Computed values

HSE predicts that SrScAgS3 (Cmcm, orthorhombic) (at the lattice parameters of SrScAgSe3) has a calculated bandgap of 2.53 eV.
HSE predicts that rock-salt MgSe (-2% (001) biaxial strain) has a calculated bandgap of 2.55 eV. In experiments on unstrained MgSe (zinc blende, F-43m), the band gap is 4.05 eV (300 K).
HSE predicts that CdY2Ag (P4/mmm, tetragonal) (-2.4% (001) biaxial strain) has a calculated bandgap of 0.00 eV.
RS-DDH+SOC predicts that NaBiTe2 (R3m, rhombohedral) has a calculated bandgap of 0.65 eV.